Crystal	Symmetry	System	Theory	Frequency at which the normalised accumulated lattice thermal conductivity reaches 50% [cm⁻¹]	Frequency at which the normalised accumulated lattice thermal conductivity reaches 90% [cm⁻¹]
CsVOF₃	Pbam, #55	at T = 300 K	r2SCAN+U	78	379
Y₂GeO₄(CO₃)	P-1, #2	at T = 300 K	r2SCAN	64	192
PdP3O9	P-1	at 600 K	r2SCAN	55	328
AgAl₅S₈	F-43m, #216	at T = 300 K	r2SCAN	56	220